Cu3Ni2Pt (010) surface (Cm), t_film = 7.8 Å by EAM (force field) → surface energy per unit area 2.20 J/m^2
Ag5Pt2Ni (Cmmm) by r²SCAN → ΔHf 0.06 eV atom⁻¹
VNa2KSe4 (100) surface (I-42m), t_film = 7.5 Å by HSE06 → theoretical minimum direct energy gap 2.189 eV
RhTa2Zr2 (110) surface (I4/mmm), t_film = 7.0 Å by MACE-MPA-0 (machine-learned potential) → surface energy per unit area 1.86 J/m^2
FeSi (Pm-3m), Ni substituting for Fe, 1 in 16 by PBEsol (remark: doubtful: the average over energy may be far from the value at the Fermi level itself, and can even change the other way) → DOS near EF (about ±0.4 eV) 0.463 states/eV per atom
Bi2Te3-type diindium tritelluride (R-3m), Se incorporated on the In sublattice (Se_In), 1-in-14 replacement by r2SCAN+rVV10 → DOS near EF (about ±0.4 eV) 0.232 states/eV per atom
Hf3P (100) surface (I-4), t_film = 10.6 Å by MACE-MPA-0 (machine-learned potential) → surface energy per unit area 1.91 J/m^2
digallium pentatelluride (C2/m), 2D sheet, 1 monolayer by PBEsol+D3(BJ) → electron affinity χ 3.82 eV
CoRh4Ir5 (P4/mmm) by PBEsol → DOS near EF (about ±0.2 eV) 1.130 states/eV per atom, spin polarisation near the Fermi level -4.18 %, VRH shear modulus G 206.2 GPa, Young's modulus E in the Hill approximation 513.1 GPa, elastic stiffness coefficient c11 634.7 GPa, elastic stiffness coefficient c12 144.3 GPa
Cu3W3MoYO12 (R-3) by HSE03 (remark: doubtful) → theoretical energy band gap 0.67 eV
antimony(III) telluride (Fdd2) by r²SCAN (remark: doubtful: it relaxed to a cell whose proportions differ from the given one's by over 8%) → electron band mass 0.17 m_0
AgAl (Fd-3m) by r²SCAN → DOS near EF (about ±0.2 eV) 0.278 states/eV per atom